monoclinic LiZr3TaN6 [C2], gap: G0W0, wavelength: 248, period: 100, width: 30, height: 150 / Meep, on r2SCAN with the gap of G₀W₀@r2SCAN / wire-grid extinction ratio at 248 nm: 52.5 dB / wire-grid transmittance at 248 nm: 41 %
tetragonal Ag2CdSiTe4 [I-4] / Meep, on r2SCAN with the gap of HSE06 / wire-grid extinction ratio at 248 nm: 40.7 dB / wire-grid transmittance at 248 nm: 43 %
tetragonal Bi2ZrO4S [P4/mmm] / Meep, on r2SCAN with the gap of HSE06 / wire-grid extinction ratio at 248 nm: 43.9 dB / wire-grid transmittance at 248 nm: 35 %
rhombohedral Hf4Ta2C5 [R-3m] / Meep, on r2SCAN+D4 / wire-grid extinction ratio at 248 nm: 36.2 dB / wire-grid transmittance at 248 nm: 43 %
orthorhombic CuPtO2 [Pmna] / Meep, on r2SCAN+U with the gap of HSE06 / wire-grid extinction ratio at 248 nm: 24.7 dB / wire-grid transmittance at 248 nm: 45 %
orthorhombic CaLaAgSeS2 [Pnma] / Meep, on r2SCAN with the gap of HSE06 / wire-grid extinction ratio at 248 nm: 37.6 dB / wire-grid transmittance at 248 nm: 42 %
tetragonal YPt2CdBi2 [I-42d] / Meep, on r2SCAN+rVV10 / wire-grid extinction ratio at 248 nm: 32.4 dB / wire-grid transmittance at 248 nm: 44 %
orthorhombic Al3Te5 [Pmma] / Meep, on r2SCAN with the gap of HSE06 / wire-grid extinction ratio at 248 nm: 43.1 dB / wire-grid transmittance at 248 nm: 41 %
chalcopyrite AgInTe2 / Meep, on r2SCAN+rVV10 with the gap of HSE06 / wire-grid extinction ratio at 248 nm: 40.4 dB / wire-grid transmittance at 248 nm: 41 %
Ni2ThSe4 [I41/a] / Meep, on r2SCAN with the gap of HSE06 / wire-grid extinction ratio at 248 nm: 50.4 dB / wire-grid transmittance at 248 nm: 41 %
tetragonal LuHfAu4 [P4/mmm] / Meep, on r2SCAN / wire-grid extinction ratio at 248 nm: 34.8 dB / wire-grid transmittance at 248 nm: 44 %
Pt2ThSe4 [I41/a], gap: G0W0, wavelength: 248, period: 100, width: 30, height: 150 / Meep, on r2SCAN+rVV10 with the gap of G₀W₀@r2SCAN / wire-grid extinction ratio at 248 nm: 47.4 dB / wire-grid transmittance at 248 nm: 40 %
hexagonal Au3Si4P4H [P63mc] / Meep, on r2SCAN with the gap of HSE06 / wire-grid extinction ratio at 248 nm: 39.3 dB / wire-grid transmittance at 248 nm: 42 %
tetragonal PbTiO3 / Meep, on r2SCAN with the gap of HSE06 / wire-grid extinction ratio at 248 nm: 23.7 dB / wire-grid transmittance at 248 nm: 41 %
rhombohedral Li3Pb2Lu3Te8 [R-3m] / Meep, on r2SCAN+rVV10 / wire-grid extinction ratio at 248 nm: 25.1 dB / wire-grid transmittance at 248 nm: 45 %
monoclinic Zr5Ta2Nb5O5N15 [Cm] / Meep, on r2SCAN with the gap of HSE06 / wire-grid extinction ratio at 248 nm: 57.2 dB / wire-grid transmittance at 248 nm: 40 %